First-principles data

With PET-OMat-S (machine-learned potential), we obtain for IrGeP in Pmn21 an energy of formation of -0.5 eV per atom.
With PBEsol+DMFT, we obtain for SnZnCrSe4 in Imma a largest lasting moment of a d shell in the paramagnet of 3.619 μB and a largest instantaneous moment of a d shell of 3.793 μB.
With TM, we obtain for tetragonal HfMoSi4 in No. 123 a volume of 14 Å³ per atom.
Calculations on monoclinic ordered Zr0.75Ti0.25CoGe in No. 8 with r2SCAN+rVV10 yield an energy of formation of -0.6 eV per atom.
With r2SCAN0, we obtain for antifluorite magnesium silicide a calculated band gap of 1.3 eV. Measurements on Mg2Si (Fm-3m) find a band gap of 0.78 eV (antifluorite).
Calculations on Ta at the Nb position (next to 6 Mo, 6 Nb and 2 W) in monoclinic Nb5W2Mo5 in No. 12 (1 out of 15) with HSEsol yield a density of states within about 0.4 eV of the Fermi level of 0.483 states/eV per atom.
Calculations on a neutral S-site vacancy (site 1 of 8) in monoclinic NbW4S8Se2 in No. 8 (supercell size: 30 atoms) with DFT-HSE06 yield a density of states within about 0.4 eV of the Fermi level of 0.220 states/eV per atom.
Calculations on hexagonal Fe2Co in No. 187 with DFT-r2SCAN yield a lattice constant a of 2.430 Å and a lattice constant c of 11.60 Å.